Calculated properties

tetragonal BeCdO2 in I-42d, N atom occupying an O lattice site, doped with 5% nitrogen
functional: DFT (PBEsol)
net spin moment of the cell: 1 μB
largest spin moment on one atom: 0.453 μB

tetragonal TaIr2Ga in I4/mmm, (100) surface plane, 6.0 Å slab
functional: DFT (LDA)
work function: 5.0 eV

orthorhombic MoIr2Co in Cmcm, neutral Ir antisite on the Mo site, calculated in a cell of 32 atoms
functional: DFT (r2SCAN)
density of states within about 0.4 eV of the Fermi level: 0.630 states/eV per atom
spin polarisation near the Fermi level: 13.43 %
net spin moment of the cell: 13.94 μB
largest spin moment on one atom: 1.699 μB

orthorhombic gallium in Cmcm, (110) surface plane, 7.9 Å slab
functional: DFT (PBEsol)
calculated band gap: 0.0 eV
expt.: bulk Ga (phase not stated): band gap 0 eV (a metal, no gap)